Simulation summary

1. amorphous Ga-Zn-O with Ga:Zn = 1:2, O atom (bonded to 1 Ga and 3 Zn; 3.02 Å from the defect) at an O vacancy holding one H (charge +1; as H on metal; the missing O was bonded to 1 Ga and 2 Zn; nearest metals Ga at 1.8 Å, Zn at 1.9 Å, Zn at 2.6 Å, Zn at 3.4 Å and Ga at 3.4 Å): r²SCAN (remark: not checked against measurements; a learned potential made the glass; without the cell's charged background, about 0.2 eV higher per unit of positive charge; with the core hole its sign may differ) initial-state O 1s binding-energy shift (relative to its element's mean in the defect-free film) 0.41 eV, initial-state O 1s binding-energy shift (relative to the same atom without the defect) 0.24 eV